First-principles data

wurtzite GaN [P63mc], Sb on Ga's site, charge +1, spin 1/2, about C3v symmetry, nucleus: Ga with 4 N at 1.94 to 1.98 Å, 7.34 Å from the atom with the most spin by DD-PBE0 on HSE06 geometries (remark: the isotropic part lacks core polarization) → isotropic hf interaction constant a of ⁶⁹Ga 8.24 MHz, dipolar hyperfine coupling T(⁶⁹Ga) (A∥ = A_iso + 2T) 0.27 MHz